When orthorhombic Ba$_{2}$Au$_{6}$AlGe (#71) is calculated with r2SCAN, the nearest neighbours (Au–Al) is 2.51 Å, the nearest neighbours (Au–Ge) is 2.54 Å and the nearest neighbours (Ba–Au) is 3.52 Å. We ran r2SCAN on Ba2Ir2Ge2B (C2/m) and found that its nearest neighbours (Ir–B) is 1.94 Å, its nearest neighbours (Ir–Ge) is 2.46 Å and its nearest neighbours (Ba–B) is 3.07 Å. When Ca2Cu4As3P (P-4m2) is calculated with r2SCAN, the nearest neighbours (Cu–As) is 2.38 Å, the nearest neighbours (Cu–P) is 2.42 Å and the nearest neighbours (Ca–As) is 3.12 Å. We ran r2SCAN on LaMgIn5 (P4/mmm) and found that its nearest neighbours (Mg–In) is 2.94 Å, its nearest neighbours (In–In) is 3.15 Å and its nearest neighbours (La–In) is 3.35 Å. When C6H7NO6S2 (P-1) is calculated with r2SCAN+rVV10, the nearest neighbours (H–O) is 0.97 Å, the nearest neighbours (C–H) is 1.08 Å, the nearest neighbours (C–C) is 1.38 Å, the nearest neighbours (O–N) is 1.41 Å and the nearest neighbours (O–S) is 1.43 Å. When cubic K$_{2}$ScGaF$_{6}$ (#225) is calculated with r2SCAN, the nearest neighbours (Sc–F) is 2.01 Å, the nearest neighbours (Ga–F) is 2.43 Å and the nearest neighbours (K–F) is 3.14 Å. We ran r2SCAN+rVV10 on triclinic C$_{18}$H$_{36}$F$_{6}$N$_{4}$NiO$_{6}$S$_{4}$ (#2) and found that its nearest neighbours (N–H) is 1.03 Å, its nearest neighbours (H–C) is 1.09 Å, its nearest neighbours (C–F) is 1.34 Å, its nearest neighbours (O–S) is 1.45 Å, its nearest neighbours (N–C) is 1.48 Å and its nearest neighbours (C–S) is 1.81 Å. When orthorhombic CsP (#19) is calculated with r2SCAN+rVV10, the nearest neighbours (P–P) is 2.24 Å and the nearest neighbours (Cs–P) is 3.42 Å.